According to transition-state theory on r²SCAN+rVV10, Ge2H6 adsorbed on a-SiO₂ with a surface OH coverage of 4.1 per nm² (1.45 nm² slab cell, gas phase at 10 Pa) (remark: not checked against measurements; one patch of a glass that a learned potential made; the slab has a lower form) has a log10 of the equilibrium fractional coverage by the intact molecule, ignoring reactions (250 °C) of -7.4.
At the transition-state theory on rev-vdW-DF2//r²SCAN+rVV10 level, tetrakis(dimethylamido)hafnium adsorbed on a full inhibitor layer of trichloro(propyl)silane (bound by Si(nPr)Cl3 → SiC3H7Cl* + 2 Cl*; 1.3 per nm²), less one molecule per cell, on clean Ru(0001) (1.57 nm² slab cell, gas phase at 10 Pa) (remark: not checked against measurements; the inhibitors move aside, over an unknown barrier; with estimated vibrations) shows a log10 of the equilibrium fractional coverage by the intact molecule, ignoring reactions (250 °C) of 0.0.
According to transition-state theory on optB88-vdW//r²SCAN+rVV10, bis(tert-butylimido)bis(dimethylamido)molybdenum adsorbed on a full inhibitor layer of acetylacetone (enol) (bound by Hacac → C5H7O2* + ½ H2; 2.7 per nm²) on clean W(110) (1.48 nm² slab cell, gas phase at 10 Pa) (remark: not checked against measurements; with estimated vibrations) has a log10 of the equilibrium fractional coverage by the intact molecule, ignoring reactions (250 °C) of -6.3.
At the transition-state theory on HSE06-D3(BJ)//r²SCAN+rVV10 level, bis(cyclopentadienyl)dimethylhafnium adsorbed on beta-Si₃N₄ (0001) with 6.0 OH and 6.0 NH groups per nm² (1.50 nm² slab cell, gas phase at 10 Pa) (remark: not checked against measurements; the slab has a lower form) shows a log10 of the equilibrium fractional coverage by the intact molecule, ignoring reactions (250 °C) of -7.2.